Simulation summary

1. gaseous PCl2(OSiMe3)⁺, doublet, cation of: dichloro(trimethylsiloxy)phosphine: ωB97X-D3(BJ) Hirshfeld spin population on the trimethylsiloxo ligand 0.15
2. gaseous InCl2(OSiMe3)⁺, doublet, cation of: dichloro(trimethylsiloxo)indium: ωB97X-D3(BJ) Hirshfeld spin population on the trimethylsiloxo ligand 1
3. gaseous WF5(OSiMe3)⁺, doublet, cation of: pentafluoro(trimethylsiloxo)tungsten: ωB97X-D3(BJ) Hirshfeld spin population on the trimethylsiloxo ligand 0.99